Calculated properties

* Ga4AsSb3 [P-4m2]: optB86b-vdW theoretical energy gap between occupied and unoccupied states 0.000 eV
* tetragonal STO [I4/mcm], Re-on-Ti substitution, sublattice concentration 1/8: HISS theoretical energy gap between occupied and unoccupied states 2.222 eV, net spin magnetisation per cell 3 μ_B, largest single-site spin moment (m_max) 1.665 μ_B
* rock salt scandium nitride, Lu-on-Sc substitution, sublattice concentration 1/16: DFT (PBEsol) theoretical energy gap between occupied and unoccupied states 0.139 eV
* PbSe2 [I4/mcm], Sn substituting for Se, 25% Sn: r2SCAN+SOC theoretical energy gap between occupied and unoccupied states 0.000 eV
* V2Si2O7 [C2/m], Ga-on-Si substitution, sublattice concentration 1/6: hybrid DFT (HSE06) theoretical energy gap between occupied and unoccupied states 0.608 eV, net spin magnetisation per cell 11 μ_B, largest single-site spin moment (m_max) 1.655 μ_B
* SiS2 [P21/c], Sb substituting for Si, 1 in 12: r2SCAN0 theoretical energy gap between occupied and unoccupied states 2.122 eV, net spin magnetisation per cell 1 μ_B, largest single-site spin moment (m_max) 0.221 μ_B
* Mg3Ga2SnO8 [Cm], neutral Ga vacancy (site 2 of 2), 28-atom cell: DD-r2SCANH theoretical energy gap between occupied and unoccupied states 3.424 eV, net spin magnetisation per cell 3 μ_B, largest single-site spin moment (m_max) 0.861 μ_B
* Bi2FeF8 [C2/m], neutral Bi self-interstitial, periodic cell with 33 atoms: hybrid DFT (HSE06) theoretical energy gap between occupied and unoccupied states 1.146 eV, net spin magnetisation per cell 13 μ_B, largest single-site spin moment (m_max) 3.623 μ_B